Calculated properties

[r²SCAN with HSE06 band edges] Zn2GaO2N in Cmc21, Ga on Zn's site: (+/0) donor level above the valence band = 2.61 eV, donor ionization energy (+/0) = 0.03 eV
[hybrid DFT (HSE06)] monoclinic HfO2 in #14, complex of a strontium substitutional on hafnium and a scandium substitutional on hafnium (remark: shallow levels aren't counted): lowest charge at which the defect is stable = -3 e
[DD-RSH-CAM] tungstenite (WS2) in #194, germanium substitutional on tungsten (remark: further charges may be stable): acceptor ionization energy (0/−) = 0.36 eV, (0/−) acceptor level below the conduction band = 1.26 eV, (−/2−) double acceptor level above the valence band = 1.01 eV, (−/2−) double acceptor level below the conduction band = 0.61 eV
[DFT (r2SCAN)] SnGe2Si(001) in #122, terminated by a half-occupied layer of Ge over SnSi: unoccupied surface-state depth (E_c − E_ss) = 0.33 eV, isotropic part of the surface stress tensor (positive for tension) = 1.2 N/m
[r²SCAN with HSE06 band edges] cubic Mg2Si, lithium substitutional on magnesium: acceptor ionization energy (0/−) = 0.03 eV, (0/−) acceptor level below the conduction band = 0.54 eV
[hybrid DFT (HSE06)] PtS in P42/m, interstitial Pt (remark: further charges may be stable): (2+/+) double donor level above the valence band = 0.20 eV, (2+/+) double donor level below the conduction band = 1.05 eV, (+/0) donor level above the valence band = 0.97 eV, donor ionization energy (+/0) = 0.28 eV
[hybrid DFT (HSE06)] La3SnO6(10-11) in #148, terminated by a half-occupied layer of Sn over O, from the bulk band edges: ionization potential = 4.22 eV
[r²SCAN+rVV10] Bi2TeSeI2 in #6: ΔE_hull = 12 meV per atom, atomisation energy per atom = 2.64 eV atom⁻¹, mass density = 6.51 g/cm³, formation energy with SOC = -0.351 eV atom⁻¹
[DFT (r2SCAN)] Zr2TiC3(10-12) in #164, terminated by Zr2TiC3 over Zr2TiC3: work function φ = 4.18 eV
[DFT (r2SCAN)] Na3MgHP2O8(001) in #2, terminated by a half-occupied layer of NaH over O, from the bulk band edges: ionization potential = 6.10 eV
[DFT (r2SCAN)] sillimanite (Al2SiO5), electron self-trapping (remark: no self-trapped carrier was found): energy gain upon self-trapping = 0.00 eV
[r²SCAN with HSE06 band edges] K3B6O10Br in #160, bromine interstitial: PL band width W(300 K) for electron capture by the 0 state = 0.76 eV